[harmonic transition-state theory on r2SCAN+rVV10//rev-vdW-DF2] *CH3C(CH2)C(CH2)CH2 → *CH3C(CH)C(CH2)CH2 + *H over Ru(10-15) (remark: the same calculation in rev-vdW-DF2 missed its lab check on barriers): log10 of the forward rate coefficient in s⁻¹ at 200 °C = 7.0, log10 of the forward rate coefficient in s⁻¹ at 300 °C = 8.0, log10 of the forward rate coefficient in s⁻¹ at 400 °C = 8.8, 300 °C reverse rate constant per site at unit coverages, log10(k/s⁻¹) = 5.4
[harmonic transition-state theory on rev-vdW-DF2] *BHCl → *BH + *Cl over Mo(110) (remark: this method missed its lab check on barriers): log10 of the forward rate coefficient in s⁻¹ at 200 °C = 9.5, log10 of the forward rate coefficient in s⁻¹ at 300 °C = 10.0, log10 of the forward rate coefficient in s⁻¹ at 400 °C = 10.4, 300 °C reverse rate constant per site at unit coverages, log10(k/s⁻¹) = 3.4